Simulation summary

Task: estimate the r2SCAN+SOC result for LuRhPt (Imma, #74).
Answer: formation energy -1.0 eV per atom